NaBiFe₂O₅ (space group P4/mmm, no. 123) was studied in r2SCAN+rVV10, where its volume equals 12.5 Å³ per atom.
KCuMnS2 (space group I-4m2) was studied in PBE, where its volume equals 20.5 Å³ per atom.